Simulation summary

According to r2SCAN meta-GGA, a Zn atom (bonded to 5 O; 2.40 Å from the defect) at interstitial H (charge -1; as a hydroxyl; nearest metals Zn at 2.4 Å, In at 2.6 Å, In at 2.6 Å, Zn at 2.8 Å and In at 3.2 Å) in glassy InGaZnO$_{4}$ (remark: not checked against measurements; a learned potential made the glass; it may ionize in a larger cell; metals trap two of the electrons, and in HSE06 such forms are almost never as stable as charge +1; includes a lasting rearrangement of the glass; without the cell's charged background, about 0.2 eV higher per unit of positive charge; with the core hole its sign may differ) has a Zn 1s XPS binding energy shift (initial-state approximation) referenced to the mean of all Zn sites in the defect-free film of 0.01 eV and an initial-state ΔBE(Zn 1s) vs. the same atom without the defect of 0.17 eV.